Simulation summary

Formula	Symmetry	Case	Theory	Result
Pt2Mo-type VNi2	Immm	(100) surface, 3.7 Å film	r²SCAN	electronic density of states near the Fermi level (within about 0.2 eV) 1.473 states/eV per atom
hexagonal MoN₂V	P6̄m2, hexagonal	-	GGA-PBE	electronic density of states near the Fermi level (within about 0.2 eV) 0.490 states/eV per atom; average v_F 4.116 10⁵ m/s